First-principles data

Formula	Case	Functional	Remark	Result
silicon dangling bond with two O back-bonds and one Si back-bond near the SiO2/Si(111) interface	1.4 Å into the a-SiO2 from interface 1	HISS	one site in one model; the same calculation in HSE06 missed its lab check	defect level (+1/0) above E_V of silicon 0.80 eV
vacant O site near the interface of the HfO2/SiO2 stack on the (001) face of Si	Si(001)/a-SiO2, lower interface (#4), 0.9 Å into the SiO2, bonded to 2 Si	HISS	one site in one model; one charge is only metastable; not converged with the cell's size; the same calculation in HSE06 missed its lab check	defect level (+2/0) above E_V of silicon -0.13 eV
oxygen vacancy near the Al2O3/Si(001) interface	within the amorphous Al2O3 layer, 6.7 Å from its boundary with the upper (001) face of Si (interface 1), bonded neighbors of the site: 3 Al	HSE	one site in one model; includes a wider rearrangement of the stack; not converged with the cell's size; a lower structure may be missing; this method missed its lab check	defect level (+2/0) above E_V of silicon 0.49 eV; separation of the Si conduction-band bottom from the +2/0 charge-state transition level, E_CBM − ε 0.63 eV; Fermi level above the amorphous Al2O3 VBM at which charge states +2 and 0 have equal formation energy 3.21 eV; E_C − E_t (+2/0, a-Al2O3) 2.22 eV
an N vacancy near the interface of Si4O5N2 on Si(001)	3.4 Å into the amorphous Si4O5N2 from interface 1, at a site bonded to 3 Si	HSE	one site in one model; this method missed its lab check	defect level (0/-1) above E_V of silicon 1.07 eV; separation of the Si conduction-band bottom from the 0/-1 charge-state transition level, E_CBM − ε 0.05 eV; Fermi level above the amorphous Si4O5N2 VBM at which charge states 0 and -1 have equal formation energy 3.46 eV; E_C − E_t (0/-1, a-Si4O5N2) 2.54 eV
H interstitial near the interfaces of a Hf0.5Zr0.5O2/SiO2/Si(001) gate stack	0.3 Å into the amorphous SiO2 from interface 4, the lower (001) face of Si against SiO2, bonded to 1 O at charge +1, bonded to 1 Si at charge -1	r²SCAN	one site in one model; a metastable level in HSE06; the same calculation in HSE06 missed its lab check	defect level (+1/0) above E_V of silicon 0.76 eV
a Si vacancy near the interface of HfO2 on Si(001)	1.7 Å into the Si from interface 1, the upper (001) face of Si against HfO2, at a site bonded to 4 Si	TASK	one site in one model; includes a wider rearrangement of the stack; not converged with the cell's size; the same calculation in HSE06 missed its lab check	defect level (+1/-1) above E_V of silicon 0.89 eV
interstitial H in the Si3N4/Si(001) interface region	8.5 Å into Si from interface 1, 2 Si bonds at q = +1, 1 Si bonds at q = -1	HISS	one site in one model; the same calculation in HSE06 missed its lab check	defect level (+1/-1) above E_V of silicon 1.13 eV
Si2N2O on Si(001)	Si dangling bond (backed by three Si, a centre of the Pb family) near the interface, 0.9 Å into the Si from interface 1	HSE	one site in one model; this method failed its lab check	defect level (+1/0) above E_V of silicon 0.13 eV; defect level (0/-1) above E_V of silicon 1.10 eV
H interstitial near the interfaces of a ZrO2/SiO2/Si(001) gate stack	6.5 Å deep in the Si from interface 1, upper Si(001) surface facing SiO2, bonds to 2 Si at charge +1 vs. 1 Si at charge -1	HSE	one site in one model; its depth differs with its charge; this method missed its lab check	defect level (+1/-1) above E_V of silicon 0.79 eV; separation of the Si conduction-band bottom from the +1/-1 charge-state transition level, E_CBM − ε 0.33 eV; Fermi level above the amorphous SiO2 VBM at which charge states +1 and -1 have equal formation energy 4.77 eV; E_C − E_t (+1/-1, a-SiO2) 2.70 eV; Fermi level above the amorphous ZrO2 VBM at which charge states +1 and -1 have equal formation energy 3.90 eV; E_C − E_t (+1/-1, a-ZrO2) 1.16 eV